Simulation summary

We ran HSE06 hybrid DFT on F at an interstitial site paired with C replacing O (F_{i}–C_{O}) in α-quartz silicon dioxide (charge 0, spin 1/2, about C1 symmetry, nucleus: O with 2 Si at 1.61 Å, 2.77 Å from the atom with the most spin) and found that its isotropic hyperfine parameter a for ¹⁷O is -6.64 MHz, its ¹⁷O anisotropic HFCC A_aniso (A∥ = A_iso + 2A_aniso) is -2.74 MHz, its e²qQ/h for ¹⁷O is -4.83 MHz, its η_Q is 0.34, its net spin within the atom's Voronoi cell is 0.017 electrons and its s-orbital spin population in the atom's PAW sphere is 0.001 electrons.

We ran PBEsol on HSE06 geometries on N at an interstitial site paired with F replacing O (N_{i}–F_{O}) in monoclinic hafnia (charge +1, spin 1/2, on the O site with 3 Hf at a mean 2.08 Å, about C1 symmetry, nucleus: O with 3 Hf at 2.04 to 2.14 Å, 2.5 Å from the atom with the most spin) (remark: this charge is never the stable one) and found that its isotropic hyperfine parameter a for ¹⁷O is -12.0 MHz, its ¹⁷O anisotropic HFCC A_aniso (A∥ = A_iso + 2A_aniso) is -10.9 MHz and its net spin within the atom's Voronoi cell is 0.067 electrons.